Crystal	Symmetry	System	Method	Remark	E − E_bulk per atom (0 K, μ of excess atoms set to that of metallic Al) [eV per atom]	Nominal-area surface energy γ (0 K, excess atoms at the chemical potential of bulk Al metal) [J/m2]
OsAl	Pm-3m, cubic	free-standing (100) slab, 0.45 nm thick,, 3 atomic planes thick, aluminum outermost on each side	PBEsol on rescaled r²SCAN geometries	not checked against measurements; the relaxation wasn't fully converged	0.471	1.26